Computed values

N4Nb2TaV [P3m1, no. 156] by PET-MAD-S 1.6 (machine-learned potential) (remark: without LO-TO splitting) → top zone-centre optical mode 716 cm-1
SiWO5 [I4mm] by vdW-DF-cx → volume 15 Å³/atom
Ge3O8Si [Immm, no. 71] by LDA → harmonic average of the effective mass of holes over crystal directions 1.240 m_0
dicesium sodium yttrium hexachloride [P4/mmm, no. 123], P4/mmm atomic arrangement with 33% mixed pairs by PBEsol → calculated band gap E_g 2.6 eV
Mg2TiSiO6 [Cm] by PBEsol (remark: doubtful) → harmonic average of the effective mass of holes over crystal directions 3.833 m_0
B2MgO6Zr [R-3, no. 148], -2.25% biaxial (0001) strain at constant perpendicular cell length by PBEsol (remark: doubtful) → harmonic average of the effective mass of holes over crystal directions 2.362 m_0
CGe3Sn4 [P-43m, no. 215], ε_[111] = +2.4%, uniaxial by PBEsol → ΔE vs. the undeformed cell 4.190 meV per atom, σ (uniaxial, tension positive) 2.353 GPa
zinc-blende CdTe [F-43m], +1% uniaxial strain along [001], other dimensions held by PET-OMAD-S (machine-learned potential) → frequency of the lowest Γ-point optical mode (negative values denote imaginary frequencies) 140.7 cm-1
Ga2InP2Sb [P3m1, no. 156] by PET-MAD-S 1.6 (machine-learned potential) → arithmetic mean of the Voigt and Reuss shear moduli 30.08 GPa, Hill Young's modulus E_H 77.18 GPa, C11 95.17 GPa, C12 36.11 GPa, C13 36.08 GPa, C33 131.7 GPa
zinc silicon nitride [P3m1, no. 156], under an applied pressure of 5 GPa by r²SCAN → relative enthalpy ΔH vs. the R3m polymorph 11.44 meV per atom
C2Co3Fe3Pb2 [Pmmm, no. 47] by PBEsol → total magnetic moment per atom 0.6 μB/atom
Au2CoCuPd2 [Pm, no. 6] by PBE → volume 15 Å³/atom
Hg2MgS2Se [I-4m2, no. 119] by PET-OMAD-S (machine-learned potential) (remark: without LO-TO splitting) → top zone-centre optical mode 340 cm-1
GeN8Si5 [Pm, no. 6], ε_[100] = +1.6%, uniaxial by GFN1-xTB (tight binding) → volume 12 Å³/atom
Hf2NbO8Ti [Pmm2, no. 25] by LDA → volume 10 Å³/atom
MgO4ScY [Aem2, no. 39], under an applied pressure of 6 GPa by HSE06 → calculated min. direct gap 5.328 eV
As2LaPd2 [P4/mmm, no. 123] by PET-OMat-S (machine-learned potential) (remark: without LO-TO splitting) → top zone-centre optical mode 201 cm-1
cubic barium metatitanate [Pm-3m, no. 221], relaxed from Pm-3m by r²SCAN → unit cell dimension a 3.994 Å, density ρ 6.078 g cm⁻³, mean NN distance 2.162 Å, shortest Ti–X distance (X any atom) 1.997 Å; vs measured: a = 3.98 Å (perovskite (E2_1), indexed as cubic perovskite type), density = 6 g/cm³ (cubic perovskite)
MgO, sheet by MACE-MPA-0 (machine-learned potential) → formation energy from the elements -2.4 eV/atom
lead zirconate titanate 50/50 [Amm2, no. 38] by mBJ → harmonic average of the effective mass of holes over crystal directions 0.666 m_0
Cr2O6RbY [P4/mmm, no. 123], treated as non-magnetic by LDA (remark: doubtful: it includes the strain energy of another functional's geometry) → energy relative to the FM-initialized state 32.27 meV per Cr atom
MgO3Zn2 [P3m1, no. 156], +2.25% biaxial (0001) strain at constant perpendicular cell length by LDA → ΔE vs. the undeformed cell 12.33 meV per atom, average of the two in-plane principal stresses (tension taken as positive) 7.322 GPa
PtCu [C2] by PET-OMat-S (machine-learned potential) → energy difference ΔE with respect to the R-3m ordered configuration 60.09 meV per atom
GeSiO4 [P21/c], -0.75% uniaxial strain along [001] by PET-OMAD-S (machine-learned potential) → volume 9 Å³/atom
Ge2SeTe [Pmc21, no. 26] by rev-vdW-DF2 → harmonic average of the effective mass of holes over crystal directions 0.290 m_0
Mg2ZnO3 [P-6m2], +0.5% biaxial strain in the (0001) plane by PBE → harmonic average of the effective mass of holes over crystal directions 1.775 m_0, ΔE vs. the undeformed cell 0.332 meV per atom, average of the two in-plane principal stresses (tension taken as positive) 1.081 GPa
Ge2Ga2Te5 [P-3m1], -1% biaxial strain in the (0001) plane by LDA → volume 26 Å³/atom
AlGaO3 [R-3, no. 148], biaxially strained by -3% in the (0001) plane by PBEsol → harmonic average of the effective mass of holes over crystal directions 1.496 m_0, average of the two in-plane principal stresses (tension taken as positive) -16.81 GPa
Cs2AgBiIBr5 [I4mm], at 2 GPa by PBEsol → calculated min. direct gap 2.135 eV
Sn2GeSi7 [R3m] by PET-OMAD-S (machine-learned potential) (remark: without LO-TO splitting) → top zone-centre optical mode 472 cm-1
delafossite copper scandium oxide [R-3m, no. 166] by PBE (remark: doubtful) → harmonic average of the effective mass of holes over crystal directions 0.989 m_0
WMo3S8 [P-6m2], -0.75% uniaxial strain along [11-20] by PBE+D3(BJ) → mean strain normal to the load axis 0.134 %